Computed values

We ran r2SCAN+rVV10 on ordered CsBr0.8Cl0.2 in I4/mmm, no. 139 and found that its hole mass (in the ab plane) is 1.8 m_e and its hole mass (along c) is 34 m_e.
When Ag2Ga2SeS3 in C2, no. 5 is calculated with r2SCAN, the hole mass (at 29° from the normal to the bc plane) is 0.48 m_e, the hole mass (along b) is 1.2 m_e and the hole mass (at 29° from c) is 1.6 m_e.
We ran r2SCAN on Ba2BiAmO6 in C2/m, no. 12 and found that its hole mass (at 8° from [10−1]) is 0.87 m_e, its hole mass (along b) is 1.4 m_e and its hole mass (at 27° from [101]) is 1.5 m_e.
We ran r2SCAN+U on AgNiRhF6 in P42nm, no. 102 and found that its hole mass (in the ab plane) is 34 m_e and its hole mass (along c) is 26 m_e.
When RbAgCl2 in Cmcm, no. 63 is calculated with r2SCAN+rVV10, the hole mass (along c) is 0.77 m_e, the hole mass (along b) is 3.4 m_e and the hole mass (along a) is 5.7 m_e.
We ran r2SCAN+U on Fe2Ti3Sn(PO4)6 in P1, no. 1 and found that its hole mass (at 11° from [111]) is 30 m_e and its hole mass (at 6° from [01−1]) is 49 m_e.
When Ru(CO)3(BF4)2·3H2O in R-3, no. 148 is calculated with r2SCAN+rVV10, the hole mass (along c) is 19 m_e.
When C13H13N3O4 in Pc, no. 7 is calculated with r2SCAN+rVV10, the hole mass (along b) is 14 m_e and the hole mass (at 2° from c) is 45 m_e.
We ran r2SCAN+rVV10 on KAs2 in C2/m, no. 12 and found that its hole mass (at 10° from c) is 0.36 m_e, its hole mass (at 10° from the normal to the bc plane) is 0.76 m_e and its hole mass (along b) is 0.87 m_e.
When FeF2 in Pbca, no. 61 is calculated with r2SCAN+U, the hole mass (along c) is 30 m_e and the hole mass (along a) is 46 m_e.
We ran r2SCAN+U+rVV10 on MnO2 in R-3m, no. 166 and found that its hole mass (in the ab plane) is 2.8 m_e and its hole mass (along c) is 18 m_e.
When MgSb2Se4 in Cmc21, no. 36 is calculated with r2SCAN+rVV10, the hole mass (along a) is 0.77 m_e, the hole mass (along b) is 1.1 m_e and the hole mass (along c) is 1.2 m_e.
When CsTlPb2Cl6 in Amm2, no. 38 is calculated with r2SCAN+rVV10, the hole mass (along c) is 0.33 m_e, the hole mass (along a) is 0.34 m_e and the hole mass (along b) is 0.46 m_e.
When FeVMoO7 in P-1 is calculated with r2SCAN+U, the hole mass (at 5° from the normal to the ac plane) is 5.9 m_e and the hole mass (at 12° from a) is 21 m_e.
When C8H8Br2N4O2Re in C2/c, no. 15 is calculated with r2SCAN+rVV10, the hole mass (along [10−1]) is 1.2 m_e, the hole mass (along b) is 8.1 m_e and the hole mass (at 28° from a) is 37 m_e.
We ran r2SCAN on Rb3PmF6 in P21/c, no. 14 and found that its hole mass (along b) is 15 m_e, its hole mass (at 7° from a) is 19 m_e and its hole mass (at 7° from the normal to the ab plane) is 27 m_e.